crystal, system, method, remark, length of the new Si-H bond in the product [Å]
"Si(100)-(2×1), with one H on each dimer atom", "etch step (*Ge)2(*GeH)SiH + H(g) → (*Ge)2SiH2 + *GeH• (H• breaking the Si-Ge dimer bond, from the Si side; Ge in place of three of the site's Si neighbours), 1.18 nm² cell", r²SCAN+rVV10, -, 1.49
(2×1)-reconstructed Si0.5Ge0.5(100) surface with each dimer atom terminated by one fluorine atom, "etch step H(g) → H (on the site's neighbour Si), with the surface's Ge-Si parted (the first reaction of H• near the Si-Si back bond of (*GeF)(*Si)2SiF), at a site with one Si that starts bonded to Si at 2.35, Ge at 2.40, Ge at 2.40 and Ge at 2.40 Å, 1.22 nm² cell", r²SCAN+rVV10, one random arrangement of the alloy, 1.51
amorphous SiO2 with an areal OH density of 4.1 groups/nm², "reaction O-SiH(NMe2)2* → O-SiH2(NMe2)* + MeN=CH2 (β-hydride elimination; following O-H* + SiH(NMe2)3 → O-SiH(NMe2)2* + HNMe2; the grafted Si is bonded to one O of the surface), 1.45 nm² cell", r²SCAN+rVV10, one patch of a glass that a learned potential made, 1.49